Calculated properties

compound  symmetry  method  K0 [GPa]
tin nickel selenide (SnNi2Se3)  #164  MACE-MPA-0 (machine-learned potential)  53
ordered Hg0.5Zn0.5Se0.25Te0.75  #156  DFT-PBEsol  47
Nb3Se12I  P4/mnc  DFT-PBEsol  22
RbGeH3  #11  DFT-PBEsol  12
CoNi3Cu4 intermetallic  #42  PET-OMat-S (machine-learned potential)  172
BaAg4Zn intermetallic  #187  DFT-PBEsol  70
CoAl5 intermetallic  #164  EAM (force field)  76
Fe9Al2Ga intermetallic  #71  DFT-PBEsol  194
RuInPb  Imma  PET-OMAD-S (machine-learned potential)  101
Sr6Sb3O2  I4/mmm  MACE-MPA-0 (machine-learned potential)  36
zirconium germanide (Zr3Ge2)  #127  DFT-PBEsol  135
ordered Hf0.5Zr0.5Si2C3  #8  DFT-PBEsol  189
Ta5VN10  Amm2  MACE-MPA-0 (machine-learned potential)  226
Cs2MgBr2Cl2  I4/mmm  revPBE0  13
ScRhPt2  C2/m  DFT-r2SCAN  216
Mo2Ba4S7O  #12  DFT-PBEsol  74